RuO2 [Pa-3], Br substituting for O, 1 in 16 by r2SCAN+rVV10 → density of states within about 0.4 eV of the Fermi level 0.503 states/eV per atom
Mo$_3$Zn [Pm-3n], Cd$_\text{Zn}$, 1/8 substitution by DFT (LDA) → density of states within about 0.4 eV of the Fermi level 0.701 states/eV per atom
TiPd$_5$Sb [P4/mmm], Pb$_\text{Sb}$, 1/4 substitution by DFT-PBEsol → density of states within about 0.4 eV of the Fermi level 0.581 states/eV per atom
Fe$_4$Co$_3$PtNi$_2$ [Amm2], neutral V$_\text{Fe}$ (site 1 of 4), 50-atom host supercell by N12 → density of states within about 0.4 eV of the Fermi level 1.180 states/eV per atom, spin polarisation near the Fermi level -33.90 %, net spin moment of the cell 78.27 μB, largest spin moment on one atom 2.604 μB
Nb$_2$Ru$_2$Au [P4/mbm], Pt$_\text{Au}$, 1/6 substitution by DFT-HSE06 → density of states within about 0.4 eV of the Fermi level 0.426 states/eV per atom
Ti$_3$Co$_2$Ru$_2$Al [C2/m] by DFT-PBEsol → density of states within about 0.4 eV of the Fermi level 0.622 states/eV per atom, spin polarisation near the Fermi level 22.54 %, largest spin moment on one atom 0.461 μB, energy of mixing from Ti3Ru4Al and Ti3Co4Al in the I4/mmm structure 4.869 meV/atom
Ca$_2$MgPd$_3$Sb$_4$ [P-4m2], neutral Sb$_\text{i}$, 30-atom host supercell by r2SCAN-L → density of states within about 0.4 eV of the Fermi level 0.358 states/eV per atom
ordered Sn$_{0.4375}$Ge$_{0.125}$Si$_{0.4375}$ [P2], Ga$_\text{Sn}$ (site 4 of 5), 1/14 substitution by DFT-HSE06 → density of states within about 0.4 eV of the Fermi level 0.142 states/eV per atom
Sr$_4$YSe$_5$ [I4/m], S$_\text{Se}$ (next to 4 Sr and 2 Y), 1/15 substitution by DFT-r2SCAN → density of states within about 0.4 eV of the Fermi level 0.264 states/eV per atom
TiNb6Ga [Amm2], Ta substituting for Ti, 1 in 4 by DFT-PBEsol → density of states within about 0.4 eV of the Fermi level 0.992 states/eV per atom
Zr$_3$GaN [Cmcm], O$_\text{N}$, 1/6 substitution by DFT-PBEsol → density of states within about 0.4 eV of the Fermi level 0.595 states/eV per atom
Ta$_6$Ru$_5$Rh [C2/m] by MS1 → density of states within about 0.4 eV of the Fermi level 0.609 states/eV per atom
Y2Pt3PdGe4 [C222], Ag substituting for Pt (4-fold site), 1 in 9 by DFT-PBEsol → density of states within about 0.4 eV of the Fermi level 0.460 states/eV per atom
rock-salt scandium monosulphide, Re$_\text{Sc}$, 1/16 substitution by DFT-r2SCAN → density of states within about 0.4 eV of the Fermi level 0.492 states/eV per atom
Hf2Zr3Sb3 [P63/mcm], neutral Zr vacancy, 32-atom cell by DFT-HSE06 → density of states within about 0.4 eV of the Fermi level 0.556 states/eV per atom
ScHfRhCo [F-43m], Ir$_\text{Rh}$, 1/8 substitution by HISS → density of states within about 0.4 eV of the Fermi level 0.277 states/eV per atom, spin polarisation near the Fermi level 67.87 %, net spin moment of the cell 8.141 μB, largest spin moment on one atom 1.731 μB
Ge$_3$C$_2$ [I-4m2], In$_\text{Ge}$ (site 1 of 4), In doping level: 16.7% by SOGGA → density of states within about 0.4 eV of the Fermi level 0.162 states/eV per atom
rock-salt HfC [Fm-3m], F substituting for C, 6.25% F by DFT-PBEsol → density of states within about 0.4 eV of the Fermi level 0.197 states/eV per atom
YbCuAs2 [P4/nmm] by r2SCAN+SOC → density of states within about 0.4 eV of the Fermi level 2.223 states/eV per atom
Cu2ZnAl2 [P2/c] by DFT-HSE06 → density of states within about 0.4 eV of the Fermi level 0.191 states/eV per atom
SrMgPdSi$_2$ [I-4m2] by HSEsol → density of states within about 0.4 eV of the Fermi level 0.274 states/eV per atom
In4Al2N3AsP2 [R3] by DFT-HSE06 → density of states within about 0.4 eV of the Fermi level 0.181 states/eV per atom
Y$_2$MnPt$_3$Si$_4$ [P-4m2] by DFT-PBEsol → density of states within about 0.4 eV of the Fermi level 0.554 states/eV per atom
Y6AsSb5 [C2/m], neutral Y-on-Sb antisite (site 2 of 3), 36-atom cell by DFT-r2SCAN → density of states within about 0.4 eV of the Fermi level 0.316 states/eV per atom